We ran r²SCAN on LaIr2Ge2 [P4/nmm, No. 129] and found that its degree of current spin polarization (negative when minority-spin dominated) is 0.00 %, its smallest principal value of the plasma frequency tensor is 2.04 eV, its maximum plasma frequency over all directions is 4.48 eV, its resistivity–mean free path product is 16.1 10⁻¹⁶ Ω m², its ρ0λ along the optimal transport axis is 12.2 10⁻¹⁶ Ω m² and its product of bulk resistivity and mean free path along the least favourable axis is 44.6 10⁻¹⁶ Ω m².